Computed values

Task: estimate the r²SCAN+rVV10 result for a Si dangling bond back-bonded to two O and one Ge near the SiO₂/Ge(001) interface (1.1 Å into the amorphous SiO2 from interface 2, total charge 0, reaction: Si• + H2 → Si-H + H) (remark: one path at one site in one model; the bonds that change differ from those named; the released atom ends up bonded, not free; an end point may not be fully relaxed; the same calculation in HSE06 missed its lab check).
Answer: ETS − E(DB⁰) − E(H₂, gas) 0.93 eV and relative energy of the final state (zero: separated neutral dangling bond and H₂ gas molecule) -0.47 eV